Calculated properties

When monoclinic ordered GeSe$_{0.25}$Te$_{0.125}$S$_{0.625}$ (Cm) is calculated with DFT-PBEsol, the formation enthalpy is -0.23 eV per atom.